DFT results

We ran WC on a neutral W vacancy in WMoC2 in Pmm2 (32-atom cell, from the pure elements) (remark: doubtful: it includes the strain energy of another functional's geometry) and found that its formation energy is 6.56 eV.
When Ta3Ge4Si2 in C222 is calculated with PBE, the near-Fermi-level density of states (DOS, window half-width ≈ 0.2 eV) is 0.372 states/eV per atom.
We ran mBJ on a neutral Al vacancy (site 1 of 5) in InAl5N6 in Cm (36-atom cell) and found that its net spin magnetization integrated over the cell is 3 μB and its maximum local spin moment is 0.536 μB.
When In3PAsSb in Imm2, No. 44 is calculated with MACE-MPA-0 (machine-learned potential), the cell volume per atom is 30.6 Å^3/atom.
When O-site N (N_{O}) (site 3 of 3) in RuIr3O8 in C2/m, No. 12 (12.5% N doping) is calculated with LDA, the near-Fermi-level density of states (DOS, window half-width ≈ 0.4 eV) is 0.424 states/eV per atom.
When CABB in P4/mmm, No. 123 is calculated with LDA, the formation energy from the elements is -1.36 eV per atom.
When the (0001) facet of corundum vanadium trioxide (9.5 Å thick film) is calculated with PBEsol, the avg. NN distance rNN is 1.876 Å, the separation of the film's two opposite outermost atomic planes is 8.315 Å and the smallest interatomic separation is 1.770 Å.
When a freestanding sheet of InSbSTe2 in R3m, No. 160 (2-layer-thick film) is calculated with r2SCAN+D3(BJ) (remark: doubtful), the electron work function is 5.72 eV.